compound, symmetry, case, theory, typical nearest-neighbor distance d(Sn–Sn) [angstrom], typical separation of Sn from its nearest Rh neighbour [angstrom], typical nearest-neighbor distance d(Rh–Rh) [angstrom]
Rh, Fm-3m, "randomly placed Sn atoms on Rh sites, 12.0 per 100 lattice sites", GGA-PBEsol, 3.00, 2.66, 2.64